First-principles data

Calculations on Zn₅S₂SeTe₂ [C222] with GGA-PBE yield an E_form of -0.6 eV per atom. With rev-vdW-DF2, we obtain for W₂SeTe₃ [P3m1] an E_form of -0.2 eV per atom. With GGA-PBEsol, we obtain for Pb₃C₅ [P3m1] an E_form of 1.4 eV per atom. With rSCAN, we obtain for ZrTiMoN₃ [P3m1] (remark: doubtful: it includes the strain energy of another functional's geometry) an E_form of -1.4 eV per atom. With optB86b-vdW, we obtain for Nb₂AgCu₃ [P3m1] an E_form of 0.2 eV per atom. Calculations on CdGe₂Br₆ [P3̄m1] with rVV10 yield an E_form of -1.0 eV per atom. With SevenNet-l3i5 (machine-learned potential), we obtain for Hf₃Zr₃AlSn [R3̄] an E_form of -0.3 eV per atom. Calculations on SrFeNC₂ [P4/mmm] with GGA-PBE yield an E_form of 1.0 eV per atom. Calculations on La₃YSc₄O₁₂ [Im3̄m] with LDA (remark: doubtful: it includes the strain energy of another functional's geometry) yield an E_form of -3.7 eV per atom. With PET-MAD-S 1.6 (machine-learned potential), we obtain for Na₂YAuBr₆ [Fm3̄m] an E_form of -1.5 eV per atom. With PET-MAD-S 1.6 (machine-learned potential), we obtain for TaTi₃Si₃Ge [Pm] an E_form of -0.4 eV per atom. With GGA-PBE, we obtain for SnGeSi2O8 [Pmmm] an E_form of -1.9 eV per atom.